First-principles data

[HSE06 band edges on the r2SCAN+rVV10 line-up] short-circuited TaN(111)/wz-Zn0.67Mg0.33O(0001)/TaN(111) heterostructure with each electrode terminated by its N plane, 8-cation-layer film, minority cations ordered in zigzag chains, NaCl-type TaN electrodes strained to the film's lattice, monodomain, sharp interfaces (remark: this method missed its lab check; an electrode reconstructed; sensitive to the k-mesh; carriers spilled into the film in r2SCAN+rVV10, so barriers and fields reflect a pinned band edge, not the interface): electron barrier (interface that the polarization points away from) = -0.23 eV, electron barrier (interface that the polarization points toward) = 0.36 eV, hole barrier (interface that the polarization points away from) = 3.69 eV, hole barrier (interface that the polarization points toward) = 3.10 eV
[RPBE on r2SCAN+rVV10 geometries] a shorted capacitor of tetragonal (P4mm) KNbO3 (001) between Al(001) electrodes, 17 cation planes thick, ending in NbO2, fcc Al strained to fit the film, abrupt single-domain model (remark: the same calculation in HSE06 missed its lab check; sensitive to the k-mesh; carriers spilled into the film in r2SCAN+rVV10, so barriers and fields reflect a pinned band edge, not the interface): electron barrier (interface that the polarization points away from) = -0.37 eV, electron barrier (interface that the polarization points toward) = -0.35 eV, hole barrier (interface that the polarization points away from) = 2.01 eV, hole barrier (interface that the polarization points toward) = 1.99 eV
[HSE06 band edges on the r2SCAN+rVV10 line-up] short-circuited SrRuO3/PbTiO3/SrRuO3 (001) capacitor with a tetragonal P4mm film and SrO-terminated electrodes, 17 cation planes thick, ending in TiO2, cubic perovskite SrRuO3 strained to fit the film, abrupt single-domain model, with Al in place of all the outermost cations at its top interface, polarized toward the top interface, reached by spontaneous reversal from the opposite polarity (remark: this method missed its lab check; sensitive to spin; carriers spilled into the film in r2SCAN+rVV10, so barriers and fields reflect a pinned band edge, not the interface): electron barrier (interface that the polarization points away from) = 2.53 eV, electron barrier (interface that the polarization points toward) = 1.59 eV, hole barrier (interface that the polarization points away from) = 0.37 eV, hole barrier (interface that the polarization points toward) = 1.31 eV
[LDA on r2SCAN+rVV10 geometries] short-circuited metal-insulator-metal stack (metal: Cu(111), insulator: wurtzite AlN(0001)), ferroelectric: 8 cation layers, single domain, electrodes: FCC Cu strained to the ferroelectric, interfaces: abrupt (remark: the same calculation in HSE06 missed its lab check): electron barrier (interface that the polarization points away from) = 2.81 eV, electron barrier (interface that the polarization points toward) = 2.40 eV, hole barrier (interface that the polarization points away from) = 1.50 eV, hole barrier (interface that the polarization points toward) = 1.91 eV
[LDA on r2SCAN+rVV10 geometries] zero-bias MIM junction of FE HfO2(001) (Pca2_1) with Ag(111) on both sides, 8 cation monolayers, single-domain state, abrupt contacts to face-centred cubic Ag strained onto the film, P defined relative to centrosymmetric cubic fluorite (remark: the same calculation in HSE06 missed its lab check): electron barrier (interface that the polarization points away from) = 2.29 eV, electron barrier (interface that the polarization points toward) = 1.90 eV, hole barrier (interface that the polarization points away from) = 1.99 eV, hole barrier (interface that the polarization points toward) = 2.39 eV
[LDA on r2SCAN+rVV10 geometries] zero-bias MIM junction of FE Hf0.5Zr0.5O2(111) (Pca2_1) with Ru(0001) on both sides, 6 cation planes thick, ordered alloy, at -1% biaxial strain, hcp Ru strained to fit the film, abrupt single-domain model, polarization counted from cubic fluorite (remark: the same calculation in HSE06 missed its lab check): electron barrier (interface that the polarization points away from) = 1.50 eV, electron barrier (interface that the polarization points toward) = 1.70 eV, hole barrier (interface that the polarization points away from) = 2.49 eV, hole barrier (interface that the polarization points toward) = 2.29 eV
[LDA on r2SCAN+rVV10 geometries] a shorted capacitor of polar (Pca21) Hf0.5Zr0.5O2 (001) between Ta-ended TaC(111) electrodes, 8 cation planes thick, ordered alloy, rock-salt TaC strained to fit the film, abrupt single-domain model, polarization counted from cubic fluorite (remark: the same calculation in HSE06 missed its lab check): electron barrier (interface that the polarization points away from) = 0.85 eV, electron barrier (interface that the polarization points toward) = 1.39 eV, hole barrier (interface that the polarization points away from) = 3.16 eV, hole barrier (interface that the polarization points toward) = 2.63 eV
[PBEsol on r2SCAN+rVV10 geometries] short-circuited SrRuO3/BaTiO3/SrRuO3 (001) capacitor with a tetragonal P4mm film and SrO-terminated electrodes, 17 cation planes thick, ending in TiO2, cubic perovskite SrRuO3 strained to fit the film, abrupt single-domain model, with Hf in place of all the outermost cations at its top interface, polarized toward the top interface (remark: the same calculation in HSE06 missed its lab check; a band edge may be pinned at the Fermi level): electron barrier (interface that the polarization points away from) = 0.85 eV, electron barrier (interface that the polarization points toward) = 0.14 eV, hole barrier (interface that the polarization points away from) = 0.95 eV, hole barrier (interface that the polarization points toward) = 1.66 eV
[HSE06 band edges on the r2SCAN+rVV10 line-up] a shorted capacitor of wurtzite GaN (0001) between MoSi2(110) electrodes, 8 cation planes thick, tetragonal MoSi2 strained to fit the film, single domain (remark: this method missed its lab check; the electrode is strained by up to 5.8%; an electrode reconstructed; an interface reacted; in GaN, electron barriers came out too high and hole barriers too low): electron barrier (interface that the polarization points away from) = 1.10 eV, electron barrier (interface that the polarization points toward) = 1.75 eV, hole barrier (interface that the polarization points away from) = 2.14 eV, hole barrier (interface that the polarization points toward) = 1.49 eV
[RPBE on r2SCAN+rVV10 geometries] a shorted capacitor of tetragonal (P42/nmc) Hf0.5Zr0.5O2 (100) between W(110) electrodes, 8 cation planes thick, ordered alloy, clamped to the polar phase's lattice, pseudocubic indices, fourfold axis in the plane along the polar phase's long axis, bcc W strained to fit the film, abrupt single-domain model (remark: the same calculation in HSE06 missed its lab check): electron barrier (mean of both interfaces) = 0.98 eV, hole barrier (mean of both interfaces) = 3.38 eV
[LDA on r2SCAN+rVV10 geometries] a shorted capacitor of wurtzite Al0.67Sc0.33N (0001) between Al(111) electrodes, 8 cation planes thick, ordered alloy with zigzag chains of the rarer cation, fcc Al strained to fit the film, abrupt single-domain model, with 2/3 N added for each outermost cation at its top interface, polarized toward the top interface (remark: the same calculation in HSE06 missed its lab check; an electrode reconstructed): electron barrier (interface that the polarization points away from) = 0.66 eV, electron barrier (interface that the polarization points toward) = 0.66 eV, hole barrier (interface that the polarization points away from) = 2.16 eV, hole barrier (interface that the polarization points toward) = 2.16 eV
[HSE06 band edges on the r2SCAN+rVV10 line-up] short-circuited Au(001)/KNbO3(001)/Au(001) capacitor with a tetragonal P4mm film, 17 cation planes thick, ending in NbO2, fcc Au strained to fit the film, abrupt single-domain model (remark: this method missed its lab check; sensitive to the k-mesh; carriers spilled into the film in r2SCAN+rVV10, so barriers and fields reflect a pinned band edge, not the interface): electron barrier (interface that the polarization points away from) = -0.07 eV, electron barrier (interface that the polarization points toward) = -0.11 eV, hole barrier (interface that the polarization points away from) = 2.97 eV, hole barrier (interface that the polarization points toward) = 3.01 eV
[LDA on r2SCAN+rVV10 geometries] a shorted capacitor of polar (Pca21) Hf0.5Zr0.5O2 (111) between V-ended VN(111) electrodes, 6 cation planes thick, ordered alloy, rock-salt VN strained to fit the film, abrupt single-domain model, polarization counted from cubic fluorite (remark: the same calculation in HSE06 missed its lab check; the electrode is strained by up to 6.9%; an electrode reconstructed): electron barrier (interface that the polarization points away from) = 0.88 eV, electron barrier (interface that the polarization points toward) = 0.78 eV, hole barrier (interface that the polarization points away from) = 3.11 eV, hole barrier (interface that the polarization points toward) = 3.21 eV
[r2SCAN+rVV10] zero-bias junction of FE HfO2(111) (Pca2_1) with W-terminated WN(0001) on both sides, MFM stack with abrupt interfaces, single-domain FE of 6 cation layers, NiAs-type WN strained to the FE lattice, P counted from nonpolar cubic fluorite (remark: the same calculation in HSE06 missed its lab check; the electrode is strained by up to 5.0%): electron barrier (interface that the polarization points away from) = 1.62 eV, electron barrier (interface that the polarization points toward) = 2.34 eV, hole barrier (interface that the polarization points away from) = 3.32 eV, hole barrier (interface that the polarization points toward) = 2.60 eV
[PBEsol with a finer k-mesh on r2SCAN+rVV10 geometries] a shorted capacitor of tetragonal (P4mm) PbTiO3 (001) between Rh(001) electrodes, 17 cation planes thick, ending in PbO, fcc Rh strained to fit the film, abrupt single-domain model (remark: the same calculation in HSE06 missed its lab check): electron barrier (interface that the polarization points away from) = 0.84 eV, electron barrier (interface that the polarization points toward) = 0.64 eV, hole barrier (interface that the polarization points away from) = 0.86 eV, hole barrier (interface that the polarization points toward) = 1.06 eV
[RPBE on r2SCAN+rVV10 geometries] a shorted capacitor of wurtzite Al0.67Sc0.33N (0001) between Pt(111) electrodes, 8 cation planes thick, ordered alloy with zigzag chains of the rarer cation, fcc Pt strained to fit the film, abrupt single-domain model, with Si in place of all the outermost cations at its top interface, polarized toward the top interface (remark: the same calculation in HSE06 missed its lab check; an electrode reconstructed): electron barrier (interface that the polarization points away from) = 1.51 eV, electron barrier (interface that the polarization points toward) = 2.19 eV, hole barrier (interface that the polarization points away from) = 1.38 eV, hole barrier (interface that the polarization points toward) = 0.70 eV
[RPBE on r2SCAN+rVV10 geometries] zero-bias junction of FE Hf0.5Zr0.5O2(001) (Pca2_1) with Ti-terminated TiN(111) on both sides, 8 cation planes thick, ordered alloy, rock-salt TiN strained to fit the film, abrupt single-domain model, polarization counted from cubic fluorite, with 1 O added for each outermost cation at its top interface, polarized toward the top interface (remark: the same calculation in HSE06 missed its lab check; a band edge is near the Fermi level in r2SCAN+rVV10, so carriers may spill into the film): electron barrier (interface that the polarization points away from) = 0.76 eV, electron barrier (interface that the polarization points toward) = 0.25 eV, hole barrier (interface that the polarization points away from) = 3.40 eV, hole barrier (interface that the polarization points toward) = 3.91 eV
[r2SCAN+rVV10] short-circuited VN(111)/wz-AlN(0001)/VN(111) heterostructure with each electrode terminated by its V plane, tFE = 8 cation layers, VN (rock salt) strained to the FE, abrupt interfaces, single domain (remark: the same calculation in HSE06 missed its lab check; the electrode is strained by up to 5.6%; an electrode reconstructed): electron barrier (interface that the polarization points away from) = 1.62 eV, electron barrier (interface that the polarization points toward) = 2.99 eV, hole barrier (interface that the polarization points away from) = 3.34 eV, hole barrier (interface that the polarization points toward) = 1.98 eV
[PBEsol on r2SCAN+rVV10 geometries] polar o-phase (Pca21) Hf0.5Zr0.5O2(001) capacitor with VO2-terminated SrVO3(001) top and bottom electrodes shorted together, 8 cation planes thick, ordered alloy, cubic perovskite SrVO3 strained to fit the film, abrupt single-domain model, polarization counted from cubic fluorite (remark: the same calculation in HSE06 missed its lab check; the electrode is strained by up to 6.8%; an electrode reconstructed; sensitive to spin): electron barrier (interface that the polarization points away from) = 2.32 eV, electron barrier (interface that the polarization points toward) = 2.39 eV, hole barrier (interface that the polarization points away from) = 1.72 eV, hole barrier (interface that the polarization points toward) = 1.66 eV
[PBEsol on r2SCAN+rVV10 geometries] zero-bias MIM junction of FE Hf0.5Zr0.5O2(001) (Pca2_1) with Mo(110) on both sides, 8 cation planes thick, ordered alloy, bcc Mo strained to fit the film, abrupt single-domain model, polarization counted from cubic fluorite, with 1/2 O added and 1/2 H added for each outermost cation at its top interface, polarized toward the top interface (remark: the same calculation in HSE06 missed its lab check): electron barrier (interface that the polarization points away from) = 1.36 eV, electron barrier (interface that the polarization points toward) = 1.27 eV, hole barrier (interface that the polarization points away from) = 2.68 eV, hole barrier (interface that the polarization points toward) = 2.77 eV
[PBEsol with a finer k-mesh on r2SCAN+rVV10 geometries] short-circuited metal-insulator-metal stack (metal: Al(110), insulator: wurtzite AlN(0001)), ferroelectric: 8 cation layers, single domain, electrodes: FCC Al strained to the ferroelectric, interfaces: abrupt (remark: the same calculation in HSE06 missed its lab check): electron barrier (interface that the polarization points away from) = 1.90 eV, electron barrier (interface that the polarization points toward) = 1.94 eV, hole barrier (interface that the polarization points away from) = 2.32 eV, hole barrier (interface that the polarization points toward) = 2.28 eV
[HSE06 band edges on the r2SCAN+rVV10 line-up] short-circuited TiN(111)/wz-Al0.67Sc0.33N(0001)/TiN(111) heterostructure with each electrode terminated by its Ti plane, 8 cation planes thick, ordered alloy with zigzag chains of the rarer cation, rock-salt TiN strained to fit the film, abrupt single-domain model, with 1/3 N removed for each outermost cation at its top interface, polarized toward the top interface (remark: this method missed its lab check; the electrode is strained by up to 5.6%): electron barrier (interface that the polarization points away from) = 0.96 eV, electron barrier (interface that the polarization points toward) = 0.94 eV, hole barrier (interface that the polarization points away from) = 3.24 eV, hole barrier (interface that the polarization points toward) = 3.25 eV
[RPBE on r2SCAN+rVV10 geometries] short-circuited NbN(111)/wz-GaN(0001)/NbN(111) heterostructure with each electrode terminated by its Nb plane, monodomain film 8 cation layers thick, rock-salt-type NbN strained into registry with it (remark: the same calculation in HSE06 missed its lab check; an interface reacted; a band edge is near the Fermi level in r2SCAN+rVV10, so carriers may spill into the film; in GaN, electron barriers came out too high and hole barriers too low): electron barrier (interface that the polarization points away from) = 0.51 eV, electron barrier (interface that the polarization points toward) = 0.01 eV, hole barrier (interface that the polarization points away from) = 1.53 eV, hole barrier (interface that the polarization points toward) = 2.02 eV
[HSE06 band edges on the r2SCAN+rVV10 line-up] polar orthorhombic Hf0.5Zr0.5O2(111) thin film (space group Pca2_1) with iridium (111) top and bottom electrodes shorted together, 6 cation layers thick, ordered alloy, fcc Ir strained to match the film, abrupt interfaces, single domain, polarization relative to cubic fluorite (remark: this method missed its lab check): electron barrier (interface that the polarization points away from) = 2.56 eV, electron barrier (interface that the polarization points toward) = 2.70 eV, hole barrier (interface that the polarization points away from) = 3.17 eV, hole barrier (interface that the polarization points toward) = 3.03 eV